Q: What does DFT (r2SCAN) give for tetragonal Pd7SbP2 in I4/mmm (remark: metallic, and in good metals electrons carry most of the heat)?
A: The bulk over shear modulus is 5.28, the longitudinal sound speed is 4.57 km/s, the transverse sound speed is 1.78 km/s, the mean sound speed is 2.02 km/s, the Debye temperature is 240 K and the minimum lattice thermal conductivity is 0.72 W/(m K).

Task: estimate the r2SCAN+rVV10 result for Bi2OSe2 in Cmc21.
Answer: bulk over shear modulus 2.20, longitudinal sound speed 3.03 km/s, transverse sound speed 1.61 km/s, mean sound speed 1.80 km/s, Debye temperature 185 K and minimum lattice thermal conductivity 0.41 W/(m K)

Q: What does DFT (r2SCAN) give for orthorhombic Sr4Pd3Ga in Pmm2 (remark: metallic, and in good metals electrons carry most of the heat)?
A: The bulk over shear modulus is 2.20, the longitudinal sound speed is 3.34 km/s, the transverse sound speed is 1.77 km/s, the mean sound speed is 1.98 km/s, the Debye temperature is 193 K and the minimum lattice thermal conductivity is 0.41 W/(m K).

Q: What does DFT (r2SCAN) give for Ni6GaSi in P4/mmm (remark: metallic, and in good metals electrons carry most of the heat)?
A: The bulk over shear modulus is 2.03, the longitudinal sound speed is 6.48 km/s, the transverse sound speed is 3.53 km/s, the mean sound speed is 3.94 km/s, the Debye temperature is 532 K and the minimum lattice thermal conductivity is 1.5 W/(m K).